First-principles data

cubic intermetallic MnGa4 (space group Im-3m, #229) by PBEsol (remark: doubtful) => density of states within about 0.4 eV of the Fermi level 0.355 states/eV per atom
monoclinic PdPtGeSi (space group Pm, #6), -3.6% uniaxial strain along [001], other dimensions held by PBE => density of states within about 0.4 eV of the Fermi level 0.270 states/eV per atom, energy relative to the unstrained cell 16.12 meV/atom, uniaxial stress, positive in tension -9.253 GPa
monoclinic intermetallic CoNi2Al3 (space group P2/m, #10) by LAK => density of states within about 0.4 eV of the Fermi level 0.557 states/eV per atom
monoclinic intermetallic Ag3Cu3Sn2 (space group Pm, #6) by PBEsol+D3 => density of states within about 0.4 eV of the Fermi level 0.260 states/eV per atom
orthorhombic intermetallic Ir2NiCuAl8 (space group C222, #21) by WC => density of states within about 0.4 eV of the Fermi level 0.425 states/eV per atom
cubic SrVO3, spins ferromagnetic by PBEsol => density of states within about 0.4 eV of the Fermi level 0.336 states/eV per atom, spin polarisation near the Fermi level 10.21 %
cubic intermetallic Ti2Ni (space group Fd-3m, #227), -1.2% uniaxial strain along [001] by r2SCAN => density of states within about 0.4 eV of the Fermi level 1.299 states/eV per atom
Chevrel phase LuMo6S8, -1.2% biaxial strain in the (0001) plane by PBEsol (remark: doubtful) => density of states within about 0.4 eV of the Fermi level 0.266 states/eV per atom
MoCrSb4 (space group P2), on the lattice of MoCrBi4 by PBEsol => density of states within about 0.4 eV of the Fermi level 0.756 states/eV per atom, largest spin moment on one atom 3.097 μB
cubic intermetallic Ni3Al7 (space group Im-3m, #229), on the lattice of Pt3Al7 by LDA (remark: doubtful) => density of states within about 0.4 eV of the Fermi level 0.289 states/eV per atom
Nb3VSe8 (space group P3m1), +3.38% shear strain between [0001] and [1-100] by PBE => density of states within about 0.4 eV of the Fermi level 0.638 states/eV per atom, spin polarisation near the Fermi level -6.82 %, largest spin moment on one atom 1.216 μB
orthorhombic vanadium tungsten niobium sulfide (VW2NbS8) (space group Pmm2, #25), +0.8% biaxial strain in the (010) plane by PBE+D3(BJ) => density of states within about 0.4 eV of the Fermi level 0.302 states/eV per atom, spin polarisation near the Fermi level -16.35 %, largest spin moment on one atom 0.737 μB, energy relative to the unstrained cell 1.799 meV/atom, mean in-plane stress, positive in tension 2.069 GPa
Sn2SeTe3 (space group Imm2), on the lattice of Mo2SeTe3 by rev-vdW-DF2 => density of states within about 0.4 eV of the Fermi level 0.614 states/eV per atom
Ti3C2Ge (space group P63/mmc), +1.2% biaxial strain in the (0001) plane by PBE => density of states within about 0.4 eV of the Fermi level 0.324 states/eV per atom, energy relative to the unstrained cell 4.177 meV/atom, mean in-plane stress, positive in tension 4.556 GPa
rhombohedral lithium tantalum iridium oxide (Li4TaIr3O8) (space group R-3m, #166) by LAK => density of states within about 0.4 eV of the Fermi level 0.215 states/eV per atom, spin polarisation near the Fermi level 95.84 %, largest spin moment on one atom 0.545 μB
monoclinic Zr6CN5 (space group C2/m, #12) by LDA (VWN) => density of states within about 0.4 eV of the Fermi level 0.299 states/eV per atom
monoclinic hafnium tungsten nitride (HfW2N3) (space group P2/m, #10), at 2.5 GPa by PBE => density of states within about 0.4 eV of the Fermi level 0.528 states/eV per atom
monoclinic Ga6SbBi5 (space group Cm, #8) by r2SCAN (remark: doubtful) => density of states within about 0.4 eV of the Fermi level 0.057 states/eV per atom
Ta5TiC6 (space group C2/m), -3% biaxial strain in the (001) plane by PBEsol => density of states within about 0.4 eV of the Fermi level 0.305 states/eV per atom, energy relative to the unstrained cell 41.86 meV/atom, mean in-plane stress, positive in tension -21.26 GPa
orthorhombic tungsten hafnium oxide (WHfO4) (space group Pnc2, #30) by r2SCAN => density of states within about 0.4 eV of the Fermi level 0.565 states/eV per atom
monoclinic intermetallic Au2CuSn3 (space group C2/m, #12) by LDA => density of states within about 0.4 eV of the Fermi level 0.373 states/eV per atom
rhombohedral vanadium cobalt nickel silicide (VCoNiSi3) (space group R3m, #160) by PBEsol => density of states within about 0.4 eV of the Fermi level 0.546 states/eV per atom
Mn2PtGa (space group Pmmm), +2% uniaxial strain along [010] by PBEsol => density of states within about 0.4 eV of the Fermi level 0.804 states/eV per atom, largest spin moment on one atom 3.072 μB, energy relative to the unstrained cell 2.383 meV/atom, uniaxial stress, positive in tension 2.978 GPa
orthorhombic titanium vanadium oxide (TiVO4) (space group Pmc2_1, #26) by PBEsol => density of states within about 0.4 eV of the Fermi level 0.250 states/eV per atom, spin polarisation near the Fermi level 64.36 %, largest spin moment on one atom 0.701 μB